Simulation summary

Mg2BiAsO6 (Cmcm, No. 63)
functional: DFT (PBEsol)
calculated band gap E_g: 3.45 eV

LiMgZrAu (F-43m, No. 216)
functional: r2SCANh
calculated band gap E_g: 0.83 eV